Calculated properties

hydroxylated α-Al2O3(0001), with 15.3 bridging OH per nm², reaction O-SiMe3* + NH3 → O-H* + SiMe3(NH2) (inhibitor's displacement; following O-H* + SiMe3(NMe2) → O-SiMe3* + HNMe2; the grafted Si is bonded to one O of the surface), 1.37 nm² cell by r²SCAN+rVV10 → transition-state interatomic distance of the H–O bond made in the reaction 2.45 angstrom, transition-state interatomic distance of the Si–N bond made in the reaction 1.88 angstrom, d(Si–O) at the TS (bond cleaved) 2.34 angstrom, d(H–N) at the TS (bond cleaved) 1.04 angstrom, lower bound on the size of the imaginary frequency along the reaction coordinate at the TS 159 cm-1
amorphous HfO2 with 6.7 OH/nm², reaction C5H7O2* + H* → Hacac at a full inhibitor layer of acetylacetone (enol) (bound by Hacac + OH* → C5H7O2* + H2O; 3.3 per nm²), 1.19 nm² cell by r²SCAN+rVV10 (remark: one patch of a glass that a learned potential made) → dTS(H–O) of the bond formed in the reaction 1.00 angstrom, dTS(O–H) of the bond cleaved in the reaction 1.83 angstrom, smallest of the 3 scissile oxygen–hafnium bond distances at the transition state 2.23 angstrom, longest of the 3 scissile O–Hf bond lengths in the TS geometry 3.56 angstrom, lower bound for the imaginary normal-mode frequency of the first-order saddle point 49 cm-1, ZPE correction to Ea -0.03 eV
hydroxylated α-cristobalite SiO2(101) with 4.9 single silanols per nm², reaction OH* + CF3COOH → O2CCF3* + H2O (surface group's replacement), 1.63 nm² cell by r²SCAN+rVV10 (remark: the saddle covers only a later part of the step) → transition-state interatomic distance of the H–O bond made in the reaction 0.97 angstrom, transition-state interatomic distance of the Si–O bond made in the reaction 1.71 angstrom, d(O–H) at the TS (bond cleaved) 2.64 angstrom, d(Si–O) at the TS (bond cleaved) 2.27 angstrom, lower bound on the size of the imaginary frequency along the reaction coordinate at the TS 72 cm-1